Calculated properties

crystal  case  functional  remark  result
product complex for the gas-phase ligand-exchange reaction Pt(CH$_{3}$)$_{2}$F$_{4}$ + Al(CH$_{3}$)$_{3}$ → Pt(CH$_{3}$)$_{3}$F$_{3}$ + Al(CH$_{3}$)$_{2}$F  total electron spin 0  ωB97X-D3(BJ)  -  relative entropy at 298 K and 1 bar (vs. separated reactants) -204.5 J/(mol K); length of the additional F-Al bond between the two reactants 1.80 angstrom; Mayer bond order of the extra fluorine–aluminum bond connecting the two reactant fragments 0.64; sum of Hirshfeld atomic charges Σq over the fragment from reactant 1 -0.13 e
product complex for the gas-phase ligand-exchange reaction WH$_{2}$F$_{4}$ + BH$_{3}$ → WH$_{3}$F$_{3}$ + BH$_{2}$F  total electron spin 0  ωB97X-D3(BJ)  -  relative entropy at 298 K and 1 bar (vs. separated reactants) -150.9 J/(mol K); length of the additional F-B bond between the two reactants 1.53 angstrom; Mayer bond order of the extra fluorine–boron bond connecting the two reactant fragments 0.66; sum of Hirshfeld atomic charges Σq over the fragment from reactant 1 0.10 e
the product complex of the gas-phase protolysis Al(CH3)2Cl + H2O2 → Al(CH3)(OOH)Cl + CH4  singlet  ωB97X-D3(BJ)  -  relative entropy at 298 K and 1 bar (vs. separated reactants) -137.4 J/(mol K); sum of Hirshfeld atomic charges Σq over the fragment from reactant 1 0.10 e
the product complex of the gas-phase ligand exchange NbHCl4 + AlH3 → NbH2Cl3 + AlH2Cl  singlet  ωB97X-D3(BJ)  -  relative entropy at 298 K and 1 bar (vs. separated reactants) -147.2 J/(mol K); length of the additional Nb-Al bond between the two reactants 2.77 angstrom; Mayer bond order of the extra niobium–aluminum bond connecting the two reactant fragments 0.53; length of the additional Nb-H bond between the two reactants 1.85 angstrom; Mayer bond order of the extra niobium–hydrogen bond connecting the two reactant fragments 0.51; sum of Hirshfeld atomic charges Σq over the fragment from reactant 1 -0.06 e
reactant complex of the gas-phase ligand exchange Mo(CH2CHCH2)Cp(CO)2 + Al(CH3)3 → Mo(CH3)Cp(CO)2 + Al(CH2CHCH2)(CH3)2  total electron spin 0  ωB97X-D3(BJ)  -  relative entropy at 298 K and 1 bar (vs. separated reactants) -161.5 J/(mol K); sum of Hirshfeld atomic charges Σq over the fragment from reactant 1 0.18 e
the product complex of the gas-phase ligand exchange Al(C2H5)2Cl + Zn(C2H5)2 → Al(C2H5)3 + Zn(C2H5)Cl  singlet  ωB97X-D3(BJ)  -  relative entropy at 298 K and 1 bar (vs. separated reactants) -186.7 J/(mol K); sum of Hirshfeld atomic charges Σq over the fragment from reactant 1 -0.17 e
intermediate of the gas-phase ligand exchange MoCp2Cl2 + AlCl3 → MoCpCl3 + AlCpCl2  singlet state, old and new bonds both present  ωB97X-D3(BJ)  spin-contaminated  relative entropy at 298 K and 1 bar (vs. separated reactants) -177.0 J/(mol K); sum of Hirshfeld atomic charges Σq over the fragment from reactant 1 0.16 e; magnitude of the summed atomic spin populations of the first reactant 0.00
post-abstraction complex for Zn(C$_{2}$H$_{5}$)$_{2}$ + NH$_{2}$ → Zn(C$_{2}$H$_{4}$)(C$_{2}$H$_{5}$) + NH$_{3}$ (gas phase)  in the doublet electronic state  ωB97X-D3(BJ)  -  relative entropy at 298 K and 1 bar (vs. separated reactants) -128.8 J/(mol K); length of the additional Zn-N bond between the two reactants 2.24 angstrom; Mayer bond order of the extra zinc–nitrogen bond connecting the two reactant fragments 0.27; sum of Hirshfeld atomic charges Σq over the fragment from reactant 1 -0.06 e; net spin population on the first reactant fragment 0.99